Calculations on Al(CH3)3 adsorbed on Al-terminated γ-TiAl(110) precovered with 4.4 N(CH3)2 per nm² (slab cell with a surface area of 1.37 nm²) with r²SCAN+rVV10//rev-vdW-DF2 (remark: the same calculation in rev-vdW-DF2 missed its lab check on clean surfaces; an adsorbed state may be short-lived; it may split as it lands; the slab's lower magnetic state isn't used) yield an adsorption energy (negative if bound) of -0.50 eV. With r²SCAN+rVV10, we obtain for the reaction Hf(N2H4)* + N2H4(g) → Hf(N2H4)2* at a top Hf atom (originally bonded to 6 F; already out on the surface, 6.3 Å from its lattice site) on fluorinated monoclinic HfO2(-111), with 18.3 F per nm² (in a rebuilt form of the surface, 1.31 nm² cell) (remark: not checked against measurements; the surface has many rebuilt forms, and lower ones may exist; the surface is metastable, as it has a lower form) a reaction energy of the ligand's uptake of -1.85 eV. With RPBE//r²SCAN+rVV10, we obtain for the removal of one surface atom as AlF3(g) on AlN(10-10) surface carrying 13.0 adsorbed fluorine atoms per nm², with no adsorbates beforehand (0.93 nm² slab cell) (remark: not checked against measurements; a rebuilt layer, which a real surface needn't reach; an upper bound; not fully relaxed) a removal energy (at the easiest site found, with any ligands taken from the surface) of 2.41 eV. With r²SCAN+rVV10, we obtain for a single Al adatom on Mo(110) under 3% of biaxial tension (remark: not checked against measurements) a hopping diffusion barrier in the easiest direction of 0.500 eV. Calculations on Ru interstitial within a freestanding 2H-WSe2 monolayer with HSE (remark: the same atoms are lower as another defect; not checked against measurements) yield a binding energy of the free neutral atom to the sheet (positive if bound) of 0.63 eV. Calculations on interstitial N next to a vacancy of Ca in Al2Ca (space group Fd-3m) with r²SCAN (remark: a host atom left its site as it relaxed) yield a relaxation volume (192-site supercell) of -1.3 Å³, a distance from the defect atom to the nearest Al atom of 1.91 Å, a distance from the N defect atom to the center of the vacant site of 2.05 Å and a Bader charge of the N defect atom of -2.54 e. With rev-vdW-DF2, we obtain for cyclo[C(CH2O)CHCHCHCH]* + O* → cyclo[C(CHO)CHCHCHCH]* + OH* on Rh(100) (remark: not checked against measurements) a reaction energy (each species adsorbed separately) of -0.23 eV. With GGA-PBEsol, we obtain for the band of the twist of CH2 bonded to two C (mixed with the bend of NH bonded to two Si; the lower in wavenumber of 2 such; one mode per cell) at the reacting site after the step Ru(chd)(CO)3 → Ru(chd)(CO)2* + CO (chd = 1,3-cyclohexadiene) on (0001)-oriented β-Si3N4 with 6.0 NH2 and 6.0 NH surface species per nm² (1.5 nm² per periodic cell) (remark: not checked against measurements; the product may have lower forms) an infrared intensity (per cell, field normal to the surface) of 1.7 km/mol. With r²SCAN-D4/SMD//B3LYP-D4 with no outer waters and a literature proton hydration energy, we obtain for the aqueous-phase conversion of [Pd(CH3N5)(OH)(H2O)2]⁺ to [Pd(CH2N5)(OH)(H2O)2] with release of H⁺ (ligand, in any protonation state: 5-aminotetrazolate) (remark: the same calculation in ωB97M-V/SMD missed its lab check; the method's mean absolute error on like measurements is 4.0 log units) a pKa at 25 °C of 3.4. Calculations on an S atom (bonded to O of the surface; accepting an H bond from O) of adsorbed atomic S on α-quartz SiO2(0001) with 9.7 geminal silanols per nm² (coverage 0.70 per nm²) with PBEsol ΔSCF on r²SCAN+rVV10 geometries (remark: its lab check passed, but had no case like this; at best metastable, as a reacted form is lower) yield a core-level S 2p3/2 binding energy (from the vacuum level of the adsorbate-free surface, calibrated to one measured line) of 168.08 eV. Calculations on GaN in the NaCl (B1) structure containing 25% magnesium and 25% germanium on the metal sites (zero pressure, one Ga24Mg12Ge12N48 SQS) with HSE06 on r²SCAN+rVV10 geometries (remark: the same calculation in r2SCAN+rVV10 missed its lab check) yield an energy relative to the wurtzite phase of 616.8 meV per formula unit. Calculations on those unreacted As-H bonds that were held in place (6 per cell) around the step O-H* + SiMe3(NMe2) → O-SiMe3* + HNMe2 on (110) face of GaAs whose topmost Ga atoms each carry one OH and whose topmost As atoms each carry one H (1.4 nm² per periodic cell) with finite-field PBEsol (remark: not checked against measurements; each bond is taken as a local mode) yield a summed infrared intensity of their stretches (before the step, field normal to the surface) of 13 km/mol. With GGA-PBEsol, we obtain for Al3V in amorphous form (liquid-quenched, initial magnetic moments all aligned) (remark: a learned potential made the glass) a shortest distance from V to the nearest V of 2.24 Å, a shortest distance from V to the nearest Al of 2.44 Å and a shortest distance from Al to the nearest Al of 2.48 Å. Calculations on substitutional F on the O site in amorphous Ga-Zn-O (Ga:Zn = 1:1) (O site, first coordination shell in the undefected structure: 2 Ga (1.86, 1.87 Å) + 1 Zn (1.93 Å)) with DD-PBE0 (remark: a learned potential made the glass; not checked against measurements; one site in one model) yield a Fermi level, counted upwards from the conduction band minimum, at which the ion takes two electrons and parts into a neutral O vacancy and a distant ion (charge +1) of -0.75 eV. With r²SCAN+rVV10, we obtain for isolated V atom on substrate-free 1H-WSe2 single layer with two side-by-side through-thickness Se divacancies (transition state for permeation through the layer) a deformation energy of the sheet of 2.05 eV. With rev-vdW-DF2, we obtain for Rh(CO)2 on Al/Rh-terminated RhAl(110) with 11.9 preadsorbed Al atoms/nm² (slab cell with a surface area of 1.01 nm²) (remark: this method missed its lab check on clean surfaces) a formation energy (against Rh(s), CH4(g), H2O(g) and H2(g)) of 2.02 eV and a change in adsorption energy from the clean surface (positive if weaker) of -0.21 eV.